formula, case, method, remark, result
isolated slab with 6 metal-atom layers built from bulk ferroelectric Pca21 ZrO2 in the (001) orientation, "polar c axis, 2 NH3 adsorbed on each surface per 27 Å² cell, surfaces labeled by the as-cut polarization", one-shot HSE06 on r2SCAN+rVV10 orbitals and geometries, "not checked against measurements; the lowest empty level may be a vacuum state; the film left that phase as it relaxed, and what it became depends on the search; sensitive to the arrangement of H; the k-mesh can miss a band edge", electron affinity of the positive polar surface 0.52 eV; P− surface electron affinity 1.72 eV; theoretical E_g (counting any surface states) 4.0 eV
isolated slab with 5 metal-atom layers built from bulk P21/c Hf0.5Zr0.5O2 in the (-111) orientation, "Hf and Zr ordered on alternate planes, bare 1×2 slab", r2SCAN+rVV10, not checked against measurements; the k-mesh can miss a band edge, "electron affinity from the bulk CBM, averaged over both surfaces 2.95 eV"
freestanding (100)-oriented brookite (Pbca) TiO2 film 6 cation layers thick, "1 adsorbed HCl per face per 28 Å² surface unit cell, indices based on a 9.2 × 5.4 × 5.1 Å unit cell", one-shot HSE06 on r2SCAN+rVV10 orbitals and geometries, not checked against measurements; sensitive to the arrangement of H; one-shot gaps come out too wide in this compound; the k-mesh can miss a band edge, mean of the top- and bottom-surface EAs 4.95 eV; theoretical E_g (counting any surface states) 4.2 eV
isolated slab with 6 metal-atom layers built from bulk P21/c HfO2 in the (010) orientation, adsorbate density 1 HCl/26 Å² on each face, r2SCAN+rVV10, not checked against measurements; sensitive to the arrangement of H; the k-mesh can miss a band edge, "electron affinity from the bulk CBM, averaged over both surfaces 3.80 eV"